| crystal | space group | case | method | remark | result | measured |
|---|---|---|---|---|---|---|
| MnPtGeSi | #4 | - | GGA-PBE | - | D<sub>calc</sub> 10.14 g/cc; unit-cell edge length a 4.712 Å; unit cell dimension b 4.678 Å; c lattice constant 5.214 Å; β (conventional cell) 91.62 deg; ⟨d<sub>NN</sub>⟩ (Mn site, 4-fold coordination) 2.409 Å | - |
| Zn2SSe | P-4m2 | - | GGA-PBEsol | - | D<sub>calc</sub> 4.830 g/cc; average nearest-neighbor distance 2.361 Å; unit-cell edge length a 3.888 Å; c lattice constant 5.499 Å; d<sub>min</sub>(Zn–any atom) 2.339 Å | - |
| monoclinic VPtSe4 | P2/m | - | LAK | - | theoretical E<sub>gap</sub> 0.0 eV | - |
| Gd3Zn4Ge4 | Immm | - | PBE+U | - | unit-cell edge length a 4.334 Å; unit cell dimension b 6.921 Å; c lattice constant 14.60 Å | - |
| CaMg<sub>2</sub>PBi | #156 | +2.4% isotropic strain within the (11-20) plane | MACE-MPA-0+D3(BJ) (machine-learned potential) | without LO-TO splitting | ω<sub>max</sub>(Γ) 291 cm⁻¹ | - |
| CoSi | #123 | - | SCAN | - | electronic DOS in a window of about ±0.2 eV centered on the Fermi energy 0.430 states/eV per atom; spin polarization ratio near the Fermi energy -43.88 %; maximum site-projected spin moment 0.784 μB | - |
| GaS | #194 | - | PET-OMat-S (machine-learned potential) | doubtful: it includes the strain energy of another functional's geometry | heat of formation -0.3 eV per atom | GaS (hexagonal, P63/mmc): formation enthalpy = -209.2 kJ/mol (298 K) |
| ZnSe | #160 | +1.5% isotropic strain within the (0001) plane | r²SCAN | - | orientationally averaged effective hole mass (harmonic average) 0.302 m_e | unstrained ZnSe (F-43m): hole mass = 0.6 m_e (density-of-states) |